formula & space group & functional & remark & highest phonon wavenumber at q = 0 (without LO–TO splitting) [1/cm] \\
\hline
RuTa$_4$ & I4/m, tetragonal & PET-MAD-S 1.6 (machine-learned potential) & without LO-TO splitting & 183 \\
BaAgSbSe3 & P21/m & MACE-MPA-0 (machine-learned potential) & without LO-TO splitting & 172 \\
SrNi2Si2N & I4/mmm & DFT-PBEsol & without LO-TO splitting & 940 \\
PdCo$_4$Sc$_5$ & P4/mmm, tetragonal & MACE-MPA-0 (machine-learned potential) & without LO-TO splitting & 264 \\
WNb$_2$Si$_2$ & P4/mbm, tetragonal & DFT-PBEsol & without LO-TO splitting & 475 \\
PbCa$_2$I$_6$ & P-31m, trigonal & DFT (LDA) & without LO-TO splitting & 206 \\
Mo$_4$W$_3$Ta$_2$ & P-3m1, trigonal & PET-OMat-S (machine-learned potential) & without LO-TO splitting & 242 \\
RhZr$_2$Mg & P4mm, tetragonal & PET-OMAD-S (machine-learned potential) & without LO-TO splitting & 292 \\